DFT results

## ZrTi2C2 [R-3m, no. 166], ion: Ni, by: interstitial, directions: 1
r2SCAN (on a learned potential's structures, which DFT didn't relax again where its forces were small, with any size correction from that potential's own relaxations) results
lowest energy barrier for long-range migration of interstitial Ni: 1.84 eV